Simulation summary

Calculations on C15H11CuN11 (space group #2) with r²SCAN+rVV10 yield an avg. Bader charge (Cu) of 1.14 e, an avg. Bader charge (C) of 0.36 e, an avg. Bader charge (N) of -0.69 e and an avg. Bader charge (H) of 0.10 e.
With r²SCAN, we obtain for LaNi4Sn (space group Cmmm) an avg. Bader charge (La) of 1.43 e, an avg. Bader charge (Ni) of -0.35 e and an avg. Bader charge (Sn) of -0.01 e.
Calculations on HoNi2P2 (space group #139) with r²SCAN yield an avg. Bader charge (Ho) of 1.66 e, an avg. Bader charge (Ni) of -0.05 e and an avg. Bader charge (P) of -0.78 e.
Calculations on Cu2Au8Sn (space group Cmmm) with r²SCAN yield an avg. Bader charge (Cu) of 0.35 e, an avg. Bader charge (Au) of -0.21 e and an avg. Bader charge (Sn) of 0.96 e.